Simulation summary

Crystal  Space group  System  Method  Remark  Result
InAlP2  I-42d  +1.5% biaxial strain in the (001) plane  PET-OMat-S (machine-learned potential)  -  lowest Γ-point phonon frequency excluding acoustic modes (imaginary reported as negative) 83.05 cm⁻¹
nickel germanide  P2₁3  -  MS1  -  calculated band-gap energy 0.00 eV
Ti1 V4 W1  F4̄3m  -  PBEsol+DMFT  -  largest paramagnetic-state d-shell local moment at long times 0.207 μB; largest instantaneous d-shell magnetic moment 1.873 μB; quasiparticle mass renormalization 1.183
Br6 Cd1 Cs1 Sc1  P312  -  HSE06  doubtful  hole conductivity effective mass (directional harmonic mean) 4.577 m₀
Hf3 N6 V2 Zr1  P6̄m2  -  SCAN  -  density of states within about 0.4 eV of the Fermi energy 0.473 states/eV per atom
Al1 Au1 Ba2  P3m1  -  SG4  -  resistivity–mean free path product in the basal plane 20.61 10⁻¹⁶ Ω m²; out-of-plane (c-axis) ρλ product 27.83 10⁻¹⁶ Ω m²
Ga2 Li1 Ru1  Fm3̄m  -  r2SCAN  -  electron-phonon coupling constant λ 0.833; conduction-electron mean free path at 300 K 4.159 nm
lithium tetraselenophosphate  I4̄2m  -  PBE0  -  calculated smallest valence-to-conduction band gap at the same k-point 3.753 eV
Fe1 H2 Ti2  I4/mmm  -  PET-OMat-S (machine-learned potential)  -  lowest Γ-point phonon frequency excluding acoustic modes (imaginary reported as negative) 185.0 cm⁻¹
Al1 Ba2 O6 Ru1  Fm3̄m  -  r2SCAN  not the ground state  enthalpy of formation -2.53 eV/atom
Ge3 Si1 Sn4  R3m  -  r2SCAN  -  lattice constant a 4.308 Å; lattice constant c 42.55 Å; density ρ 5.250 g/cc; average nearest-neighbour interatomic distance 2.591 Å
Cd3 S5 Se1 Zn3  P3m1  -  Stillinger-Weber (force field)  -  bulk modulus B0 75 GPa